Calculated properties

LDA predicts that CaMgAsI (Pmm2) (remark: doubtful) has a harmonic mean of the directional hole effective masses of 1.892 m_0.
r2SCAN+D3(BJ) predicts that hexagonal La2O3 (P-3m1) (-2% uniaxial strain along [0001]) (remark: doubtful) has a harmonic mean of the directional hole effective masses of 1.880 m_0.